| Crystal | Space group | Case | Theory | Magnetic moment of Cr at the site nearest the fault plane [Bohr magnetons] | Local magnetic moment on Cr in the bulk-like region away from the fault [Bohr magnetons] |
|---|---|---|---|---|---|
| cubic platinum (Pt) | Fm-3m, #225 | Cr substituting for Pt at the (111) coherent twin boundary | DFT (r2SCAN) | 3.00 | 2.94 |